At the LAK on r²SCAN geometries level, an O atom (bonded to 1 Ga and 2 Zn; 2.44 Å from the defect) at interstitial H (charge -1; as a hydroxyl; nearest metals Zn at 2.4 Å, Zn at 2.4 Å, Ga at 2.5 Å, Zn at 2.6 Å and Ga at 2.8 Å) in amorphous indium gallium zinc oxide with an atomic ratio of In:Ga:Zn = 4:2:3 (remark: such values missed their lab check; a learned potential made the glass; it may ionize in a larger cell; metals trap two of the electrons, and in HSE06 such forms are almost never as stable as charge +1; the sign means little, as η is near 1) shows a NQCC C_Q for ¹⁷O of -4.22 MHz.